First-principles data

With rev-vdW-DF2, we obtain for Sb₂AsSe₂ [C2/m, monoclinic] a volume of 26.2 Å³/atom.

With PET-OMAD-S+D3(BJ) (machine-learned potential), we obtain for GaAl₃Te₁₀ [P1, triclinic] a bulk modulus of 30 GPa.

With HSE06 hybrid DFT, we obtain for Zr₅ScN₆ [C2/m, monoclinic] a calculated band gap of 0.00 eV.

Calculations on the S_O defect in scandium oxyfluoride [Pnma, orthorhombic] (substituted fraction x = 1/16) with MACE-MPA-0+D3(BJ) (machine-learned potential) yield a substitution energy of 4.91 eV.